Simulation summary

PBEsol ΔSCF on r2SCAN+rVV10 geometries run on (111) facet of In₂O₃ in the bixbyite structure, hydroxylated to 3.4 bridging OH per nm², N atom (in C6H18N3Ti; bonded to 2 C and Ti, and to In of the surface; one of 2 alike) of the adsorbed product of the step O-H* + Ti(NMe2)4 → O-Ti(NMe2)3* + HNMe2, at a coverage of 0.56/nm² (remark: not checked against measurements; the product may have lower forms) finished: ΔBE(N 1s) vs. N bonded to 2 C and Ti in Ti(NMe2)4(g) = -0.47 eV
r2SCAN ΔSCF on r2SCAN+rVV10 geometries run on hydroxylated monoclinic HfO2(001), with 7.6 bridging OH per nm², surface Hf atom (bonded to 6 O, and to Cl of the adsorbate; 1.1 Å below the adsorbate-free surface's top heavy atom; Hf-O 2.04 to 2.22 Å, Hf-adsorbate Cl 2.73 Å) beside intact adsorbed SiCl4, coverage 0.95 per nm² (remark: its lab check passed, but had no case like this; its calibration, in a metal, may not carry over; less sure for a transition metal in a compound) finished: Hf 4f7/2 BE (vs. E_vac of the adsorbate-free surface, one-point calibration to experiment) = 21.88 eV